Simulation summary

Q: What does r2SCAN+rVV10 give for ZnEt2 adsorbed on GaN(10-10), with one NH2 on each top Ga and one H on each top N (non-dissociative adsorption, θ = 1.01 nm⁻²) (remark: not checked against measurements)?
A: The E$_{ads}$ (negative for stable adsorption) is -0.88 eV.

Q: What does r2SCAN+rVV10//rev-vdW-DF2 give for SiH$_{2}$I$_{2}$ adsorbed on Si-terminated IrSi(011) (axes b < a < c) carrying 8.3 preadsorbed I per nm² (surface cell area 1.57 nm²) (remark: the same calculation in rev-vdW-DF2 missed its lab check on clean surfaces)?
A: The adsorption energy (negative values indicate binding) is -0.61 eV.

Task: estimate the RPBE-D3//r2SCAN+rVV10 result for RuCp2 adsorbed on bare 4H-SiC(11-20) (non-dissociative adsorption, θ = 0.93 nm⁻²) (remark: the same calculation in r2SCAN+rVV10 missed its lab check; partly dissociated, with a bond stretched by over 18%).
Answer: E$_{ads}$ (negative for stable adsorption) -2.86 eV

Task: estimate the optB88-vdW//rev-vdW-DF2 result for Rh(CH2CHCH2)3 adsorbed on Rh(211) precovered with 7.9 NH per nm² (1.78 nm² cell) (remark: the same calculation in rev-vdW-DF2 missed its lab check on clean surfaces; an adsorbed state may be short-lived).
Answer: adsorption energy (negative values indicate binding) -1.86 eV

Q: What does r2SCAN+rVV10//rev-vdW-DF2 give for (CH$_{3}$)$_{3}$CNH$_{2}$ on the Ru(0001) surface at a p-cymene precoverage of 0.6 molecules nm⁻² (1.59 nm² cell, cymene: p-cymene) (remark: the same calculation in rev-vdW-DF2 missed its lab check on clean surfaces)?
A: The adsorption energy (negative values indicate binding) is -1.45 eV.

Task: estimate the rev-vdW-DF2 result for SiH3N(CH3)2 adsorbed on Si-terminated CoSi2(111) precovered with 1.8 PF3 per nm² (1.12 nm² cell) (remark: this method missed its lab check on clean surfaces).
Answer: adsorption energy (negative values indicate binding) -0.87 eV and weakening of adsorption relative to the clean surface (positive if weaker) 0.13 eV

Task: estimate the HSE06-D3//r2SCAN+rVV10 result for CO on the AlN(10$\bar{1}$0) surface, terminated by F on the outermost Al and H on the outermost N, one per atom (non-dissociative adsorption, θ = 1.08 nm⁻²) (remark: not checked against measurements).
Answer: E$_{ads}$ (negative for stable adsorption) -0.28 eV

Q: What does optB88-vdW//rev-vdW-DF2 give for Mo(acac)3 adsorbed on Mo(110) precovered with 1.1 acac per nm² (1.75 nm² cell, acac: acetylacetonate) (remark: the same calculation in rev-vdW-DF2 missed its lab check on clean surfaces; the layer rearranges into a higher form than its reference, and a lower one may exist; the search may have missed a lower arrangement of the layer)?
A: The adsorption energy (negative values indicate binding) is -5.88 eV and the weakening of adsorption relative to the clean surface (positive if weaker) is 0.62 eV.

Task: estimate the ωB97M-V//r2SCAN+rVV10 result for hydroxylated wurtzite ZnO(0001) (5.6 bridging OH per nm²) with adsorbed W(CO)$_{6}$ (non-dissociative adsorption, θ = 0.92 nm⁻²) (remark: not checked against measurements; the slab has an unscreened polarization field; a bond of the surface opens).
Answer: E$_{ads}$ (negative for stable adsorption) -1.17 eV

Q: What does RPBE//rev-vdW-DF2 give for Cl adatom on Co/Si-terminated CoSi(100) with 6.8 CH$_{3}$ per nm² preadsorbed (surface cell area 1.17 nm²) (remark: the same calculation in rev-vdW-DF2 missed its lab check on clean surfaces)?
A: The adsorption energy (negative values indicate binding) is -2.39 eV and the weakening of adsorption relative to the clean surface (positive if weaker) is 0.62 eV.

Q: What does optB88-vdW//rev-vdW-DF2 give for Ti(CH3CH(CH3)O)4 adsorbed on Si/Ti-terminated C54-TiSi2(131) (axes a < b < c) (remark: the same calculation in rev-vdW-DF2 missed its lab check)?
A: The adsorption energy (negative values indicate binding) is -4.01 eV and the formation energy relative to Ti(s), CH$_{4}$(g), H$_{2}$O(g) and H$_{2}$(g) is -0.21 eV.

Task: estimate the r2SCAN+rVV10//rev-vdW-DF2 result for Si$_{2}$Cl$_{6}$ on Si-terminated Mo$_{3}$Si(110) with 8.9 preadsorbed Si atoms per nm² (surface cell area 1.35 nm²) (remark: the same calculation in rev-vdW-DF2 missed its lab check on clean surfaces).
Answer: adsorption energy (negative values indicate binding) -0.61 eV

Q: What does r2SCAN+rVV10//rev-vdW-DF2 give for adsorbed AlI$_{3}$ on the Al-terminated (001) surface of θ-CuAl$_{2}$ with a 1-dimethylamino-2-propoxide (dmap) precoverage of 2.2 per nm² (1.83 nm² cell, dmap: 1-dimethylamino-2-propoxide) (remark: the same calculation in rev-vdW-DF2 missed its lab check on clean surfaces; the surface itself rearranges)?
A: The adsorption energy (negative values indicate binding) is -2.28 eV.

Q: What does r2SCAN+rVV10 give for Si(OEt)4 adsorbed on Si0.5Ge0.5(100), with OH on each dimer's Si and H on its Ge, on alternate sides of the row (coverage 0.82 per nm², intact) (remark: not checked against measurements; one random arrangement of the alloy)?
A: The E$_{ads}$ (negative for stable adsorption) is -1.04 eV.

Q: What does RPBE//rev-vdW-DF2 give for SiH3CH3 adsorbed on Ni/Si-terminated NiSi(111) precovered with 1.9 (Cp) per nm² (1.54 nm² cell) (remark: the same calculation in rev-vdW-DF2 missed its lab check on clean surfaces; an adsorbed state may be short-lived)?
A: The adsorption energy (negative values indicate binding) is 0.09 eV.